Simulation summary

| Compound | Symmetry | System | Method | Remark | Result |
|---|---|---|---|---|---|
| Mg4PdAg2Sn | #12 | - | GGA-PBEsol | - | a 8.049 Å; cell length b 4.681 Å; unit-cell parameter c 8.209 Å; density 6.098 g cm⁻³; average nearest-neighbor distance 2.746 Å; average distance from Sn to its 14 nearest neighbors 3.133 Å |
| TiSn2S4Te2 | #8 | - | HSE06+D3(BJ) | - | calculated energy gap 0.00 eV |
| WAl5 | #182 | - | DFT-LDA | - | average DOS within approximately ±0.4 eV of the Fermi level 0.181 states/eV per atom |
| ZrPt5Zn4 | #123 | point defect V_{Pt}⁰ (site 2 of 3), 40-atom cell, chemical potentials of the pure elements | r2SCAN meta-GGA | - | formation enthalpy 2.31 eV |
| In2Ga4AlSb7 | #44 | point defect Ga_{In}⁰, 28-atom cell, chemical potentials of the pure elements | GGA-PBEsol | - | formation enthalpy -0.12 eV |
| ordered CdAl0.5In1.5O4 | #166 | - | SCAN+rVV10 | doubtful | harmonic mean of the directional hole effective masses 1.475 m₀ |
| CoPt4Ni3Si4 | #6 | point defect H_{i}⁰, 24-atom cell, chemical potentials of the pure elements | PET-MAD-S 1.6 (machine-learned potential) | - | formation enthalpy 0.98 eV |
| CdHg4Te5 | I-4m2 | - | PET-OMAD-S+D3(BJ) (machine-learned potential) | - | enthalpy of formation -0.09 eV atom⁻¹ |
| ordered Ba1.5Ca0.5Mg(101) surface | #123 | d_slab = 8.2 Å | r2SCAN meta-GGA | - | average DOS within approximately ±0.2 eV of the Fermi level 1.115 states/eV per atom |
| NbW3Se5Te3 | #156 | point defect P_{Se} (site 3 of 5), 1 out of 15 | rVV10 | - | ΔE_sub 0.93 eV |
| anti-ThCr2Si2-type La2BiO2 | - | point defect Fe_{Bi}, 20% Fe substitution | r2SCAN meta-GGA | - | total magnetic moment per cell 2.268 μ_B; maximum local spin moment 3.317 μ_B |
| Ru2CuAl3 | #129 | - | r2SCAN meta-GGA | - | a 4.239 Å; unit-cell parameter c 8.760 Å; density 7.312 g cm⁻³; average nearest-neighbor distance 2.546 Å; shortest nearest-neighbor distance 2.534 Å |
| Ba3In2Ge2(100) surface | #71 | d_slab = 11.2 Å | HSE06 hybrid DFT | - | WF 3.22 eV |
| Ca2Pt3Sn | #166 | - | HSE06 hybrid DFT | - | average DOS within approximately ±0.4 eV of the Fermi level 0.341 states/eV per atom |
| Fe8GaSn5Ge2 | I4/mmm | - | MACE-MPA-0 (machine-learned potential) | - | G_VRH 17.84 GPa; VRH Young's modulus 48.97 GPa; max. Γ phonon freq. (computed cell) 194.2 cm-1; mixing enthalpy with respect to P4/mmm Fe4Ga3Ge and P4/mmm Fe4Sn3Ge 7.368 meV atom⁻¹; ν (Hill average) 0.372; longitudinal acoustic velocity (polycrystalline average) 3.154 km/s |
| Y3Fe2B2N3 | #139 | point defect V_{Fe}⁰, 50-atom supercell | PBEsol+DMFT | - | largest screened d-shell local moment in the paramagnetic phase 1.414 μ_B; largest instantaneous d-shell magnetic moment 2.201 μ_B |